clean AlN(0001) with a 2×2 Al-adatom reconstruction, neutral Sc atom on Al's site, 1.00 nm² cell by ωB97M-V//r2SCAN+rVV10 (remark: r2SCAN+rVV10 missed its lab check; includes a rearrangement of the surface) → segregation energy from the fifth atomic layer to an adatom's place (negative if favourable) 0.41 eV